Calculated properties

r2SCAN run on rock salt ZnO with Li on 25% of the cation sites and In on 25% of the cation sites, stress-free, one quasi-random Zn24Li12In12O48 cell (remark: not checked against measurements) finished: lattice constant a = 4.348 Å
TASK run on interstitial H near the interface of SiO2 on the polar faces of 4H-SiC (model 3), 1.7 Å into the 4H-SiC from interface 1, the Si face, (0001), of 4H-SiC against SiO2, bonded to 1 C at charge +1, bonded to 3 Si at charge -1 (remark: one site in one model; a metastable level in HSE06; the same calculation in HSE06 missed its lab check) finished: thermodynamic transition level ε(+1/0) relative to the 4H-SiC valence band maximum = 2.21 eV, thermodynamic transition level ε(0/-1) relative to the 4H-SiC valence band maximum = 1.19 eV
r²SCAN+rVV10//rev-vdW-DF2 run on CH₂CH* dissociation to CH₂* + CH* on NiAl(100)-Al (remark: the same calculation in rev-vdW-DF2 missed its lab check; only an estimate, as no saddle converged) finished: energy barrier for the surface reaction from the adsorbed initial state = 1.47 eV
G0W0@ωB97X-D3(BJ)//ωB97X-D3(BJ) run on gaseous SiMe3(OEt), name: ethoxytrimethylsilane (remark: not checked against measurements) finished: binding energy of occupied level 14 counted down from the HOMO, degenerate levels counted once = 20.4 eV, binding energy of occupied level 15 counted down from the HOMO, degenerate levels counted once = 22.1 eV, binding energy of occupied level 16 counted down from the HOMO, degenerate levels counted once = 22.9 eV, binding energy of occupied level 17 counted down from the HOMO, degenerate levels counted once = 24.1 eV, binding energy of occupied level 18 counted down from the HOMO, degenerate levels counted once = 30.8 eV
HSE06 run on interfacial Si vacancy (V_Si) at SiO₂/Si(001), model 3, 2.1 Å into the Si from interface 1, at a site bonded to 4 Si (remark: one site in one model; the defect moves or rebonds away from this site; its rebonding leaves an atom further out short of a bond) finished: M_tot (spin) for charge state -1 = 1 Bohr magnetons, closest Si–Si distance across the vacancy at charge -1 = 2.39 Å, max. Hirshfeld spin per atom (Si, q = -1) = 0.55 Bohr magnetons
PBEsol run on amorphous InGaZnO4 with 6.9 OH per nm², band of the C-C stretch of CH3 bonded to C (mixed with the wag of SiH2 bonded to N and O; the lower in wavenumber of 2 such; 2 modes per cell) at the reacting site before the step O-H* + O-SiH2(NEt2)* → (O)2SiH2* + HNEt2 (earlier: SiH2(NEt2)2 binds at O-H and loses NEt2 as HNEt2), 1.2 nm² cell (remark: one small patch, and a learned potential made the glass) finished: bond length averaged over the stretching bonds = 1.519 Å
ωB97M-V/SMD//B3LYP-D4 run on second transition structure in the aqueous cleavage of the silicon-silicon bond of Si(OH)₃-Si(SiH₃)₃ (a cluster model of silicon) by OH⁻, 3 further explicit waters, etchant at 1 mol/L, associative path; at this point: Si-Si breaks finished: WBI(Si–Si_leaving) = 0.47, charge of the central Si in Knizia's intrinsic atomic orbital scheme = 1.74 e, net atomic charge of the leaving Si from IAO population analysis = -0.43 e
LC-ωPBE-D3(BJ)/SMD//B3LYP-D4 run on aqueous HF plus H₃O⁺ cleavage of the Si-O bond at SiF₂-O in the strained SiO₂ ring model SiF₂O(SiH₂O), extra explicit H2O: 3, etchant: 1 mol/L, preassociated, mechanism: associative (remark: this method missed its lab check; rough, as its top isn't a saddle) finished: ΔG‡(25 °C, largest rise from reactants or any earlier minimum) = 37.6 kJ/mol, log10 of the pseudo-first-order Eyring rate constant per bond in s⁻¹ at 25 °C and 1 mol/L preassociated etchant = 6.2
PW6B95-D3(BJ)//ωB97X-D3(BJ) run on reactant complex (RC) for the abstraction RhH(CO)₄(g) + Cl(g) → Rh(CO)₄(g) + HCl(g), spin-1/2 state (remark: not checked against measurements) finished: ΔH(298 K) relative to separated reactants = -111.8 kJ/mol
PBE0-D3(BJ) on r²SCAN+rVV10 geometries run on amorphous Y2Si2O7, one H2O molecule, at one cell's lowest site, centred 2.35 Å from the nearest atom of the undisturbed glass, closest contact H to O 1.63 Å (remark: not checked against measurements; a learned potential made the glass; for the intact gas, which may also react with the glass) finished: solution energy (relative to the free gas, negative if bound) = -0.86 eV
PBEsol ΔSCF on r²SCAN+rVV10 geometries run on AlN(0001) with 3/4 ML of F (1 ML = one per top-layer Al atom), surface Al atom (bonded to F and 3 N; 1.7 Å below the adsorbate-free surface's top heavy atom) beside intact adsorbed GaMe3, 1.00 nm⁻² coverage (remark: its lab check passed, but had no case like this; the slab has an unscreened polarization field; the slab's own field lowers the top's lines by roughly 0.55 eV against the substrate's; at best metastable, as a reacted form is lower; a bond of the surface opens) finished: Al 2p3/2 binding energy shift relative to the substrate peak = -0.44 eV
r²SCAN ΔSCF on r²SCAN+rVV10 geometries run on hydroxylated hexagonal La2O3(0001), with 10.0 OH per nm², O atom (in C6H17HfN2O; bonded to H and Hf, and to La of the surface; accepting an H bond from O) of the adsorbed product of the step O-Hf(NEtMe)3* + H2O → O-Hf(NEtMe)2(OH)* + HNEtMe (earlier: Hf(NEtMe)4 binds at O-H and loses NEtMe as HNEtMe), coverage 0.83 per nm² (remark: its lab check passed, but had no case like this; one of several forms of this termination; the surface is metastable, as it has a lower form; the substrate's O line converged slowly; the product may have lower forms; a little less sure, as it converged slowly) finished: O 1s binding energy shift relative to the substrate peak = 2.81 eV, final-state term of ΔEB(O 1s) relative to the substrate peak = 1.51 eV
HSE06 run on monoclinic zirconium dioxide, Ga atom occupying a Zr lattice site next to the O vacancy, ground-state configuration in each charge state (remark: not checked against measurements) finished: relaxation volume (charge state -1, electron reservoir at the VBM) = -1.3 Å3, relaxation volume at charge -1, Fermi level at the bottom of the conduction band = -0.8 Å3, sensitivity of the defect formation energy to biaxial tensile strain in the (001) plane, charge state -1, electron chemical potential at the VBM = 49 meV/%, strain derivative of the defect formation energy under uniaxial tension along [100], charge state -1, Fermi level at the VBM = -19 meV/%
r2SCAN run on 4H-silicon carbide, Be atom occupying a Si lattice site next to a P atom occupying a Si lattice site, 4H polytype, charge 0, C1 symmetry, atom: the defect's Be, with 4 C as neighbours finished: on-site force constant along the stiffest axis (all other atoms fixed) = 12.6 eV/Å², second-largest eigenvalue of the single-atom Hessian (all other atoms frozen) = 10.9 eV/Å², on-site force constant along the softest direction (all other atoms fixed) = 5.07 eV/Å²
RPBE on rescaled r²SCAN geometries run on tetragonal Al₃Zr (zirconium trialuminide) (space group I4/mmm, #139), free-standing [110] nanowire (d = 1.36 nm), D0_23, 48-atom axial repeat (Al₃₆Zr₁₂) (remark: this method missed its lab check on elements' work functions) finished: work function Φ = 3.86 eV
r²SCAN with half a core hole run on amorphous oxide of Ga and Zn in the atomic ratio 1:1, O atom (neighbours Ga at 1.84 Å (which has 4 O), Ga at 1.86 Å (4 O), Zn at 1.98 Å (4 O)), pristine, quenched model 7, 1 eV broadening, energies calibrated against the measured ZnO peak (remark: such values missed their lab check; a learned potential made the glass) finished: E_onset (O K-edge, σ = 0.25 Mb) = 532.98 eV, center of gravity of the O K-edge absorption from 528 to 548 eV = 539.20 eV, O K-edge XANES peak energy (peak 1 of 2) = 534.6 eV, photon energy of O K-edge absorption peak 2 of 2 = 537.8 eV
HSE06 on r²SCAN geometries run on amorphous indium gallium zinc oxide with an atomic ratio of In:Ga:Zn = 4:2:3, O atom (bonded to 3 In; to 3 In and 1 Zn without the defect; 2.91 Å from the defect) at interstitial H (charge -1; as a hydroxyl; nearest metals Zn at 2.4 Å, In at 2.7 Å, In at 2.8 Å, In at 2.8 Å and Ga at 3.4 Å) (remark: such values missed their lab check; a learned potential made the glass; it may ionize in a larger cell; metals trap two of the electrons, and in HSE06 such forms are almost never as stable as charge +1; includes a lasting rearrangement of the glass) finished: ¹⁷O quadrupolar coupling constant C_Q = 4.22 MHz
G0W0@ωB97X-D3(BJ)//ωB97X-D3(BJ) run on gaseous InMe2(NiPr2), name: (diisopropylamido)dimethylindium (remark: not checked against measurements) finished: binding energy of occupied level 2 counted down from the HOMO, degenerate levels counted once = 9.4 eV, binding energy of occupied level 3 counted down from the HOMO, degenerate levels counted once = 9.7 eV, binding energy of occupied level 4 counted down from the HOMO, degenerate levels counted once = 11.5 eV, binding energy of occupied level 5 counted down from the HOMO, degenerate levels counted once = 11.9 eV, binding energy of occupied level 6 counted down from the HOMO, degenerate levels counted once = 12.4 eV, binding energy of occupied level 7 counted down from the HOMO, degenerate levels counted once = 13.3 eV
DD-r²SCAN run on anatase titania (space group I4₁/amd, #141), vanadium atom occupying a Ti lattice site, net magnetization 1 μB (q = 0), 2 μB (q = -1) finished: transition level ε(0/-) measured from the VBM = 3.02 eV, transition level ε(0/-) measured down from the CBM = 0.95 eV
HSE06 on r²SCAN geometries run on GaAlAs2 (P-4m2) with Be on 6.25% of the Ga sites (6.8×10²⁰ cm⁻³), ordered alloy, periodic array of neutral dopants, at the undoped r2SCAN lattice, no spin-orbit coupling (remark: this method missed its lab check) finished: calculated host band gap change from the same number of free holes alone (jellium countercharge, no dopant atoms) = -0.014 eV, blue shift of the absorption edge of the undoped host at the same hole concentration in jellium = 0.247 eV, optical mass m_opt with the acceptors replaced by host atoms and jellium at the same hole count = 0.468 m0, unscreened plasma energy of the undoped host at the same hole concentration with a jellium background = 1.42 eV
transition-state theory on HSE06-D3(BJ)//r²SCAN+rVV10 with a ωB97M-V cluster correction run on hydroxylated α-cristobalite SiO₂(101) (single silanols, 4.9 OH/nm²), reaction O-SiH3* + tBuOH → O-SiH2(OtBu)* + H2 (co-reactant's ligand exchange; following O-H* + SiH3(NiPr2) → O-SiH3* + HNiPr2; the grafted Si is bonded to one O of the surface), simulation box cross-sectional area: 1.63 nm2 (remark: r2SCAN+rVV10 missed its lab check on barriers; a higher saddle may lie on the way) finished: base-10 log of the elementary-step rate constant, in s⁻¹, from the adsorbed initial state at 100 °C = -11.0, base-10 log of the elementary-step rate constant, in s⁻¹, from the adsorbed initial state at 200 °C = -6.3, base-10 log of the elementary-step rate constant, in s⁻¹, from the adsorbed initial state at 300 °C = -3.3, base-10 log of the elementary-step rate constant, in s⁻¹, from the adsorbed initial state at 400 °C = -1.2
rev-vdW-DF2 run on TS geometry for migration of atomic hydrogen into Ti(0001), 1.9 H atoms per nm², between the lowest-energy site up to 2.15 Å below the surface and the lowest-energy site 2.15–4.3 Å below it (remark: magnetic, but relaxed without spin) finished: greatest distance moved by a host atom = 0.57 Å, strain energy in the host matrix = 0.37 eV
PBEsol on r²SCAN geometries run on Si on Ni's site in amorphous Ni55W45, mean over sites (remark: not checked against measurements; a learned potential made the glass) finished: substitutional defect formation energy (bulk Si and bulk Ni reservoirs) = -1.20 eV
HSE06 run on β-gallium(III) oxide, C atom occupying an O lattice site next to a Si atom occupying a Ga lattice site, charge 0, spin 1/2, on the Ga site with 4 O at a mean 1.84 Å and the O site with 3 Ga at a mean 1.87 Å, about C1 symmetry, nucleus: Si with 3 O at 1.67 to 1.68 Å and 1 C at 1.77 Å, part of the defect, 1.77 Å from the atom with the most spin (remark: the isotropic part lacks core polarization) finished: eigenvalue of A(²⁹Si) closest to zero = 42.0 MHz, ²⁹Si A-tensor principal component of second-largest magnitude = 48.9 MHz, silicon-29 hyperfine interaction along the principal axis of strongest coupling = 49.3 MHz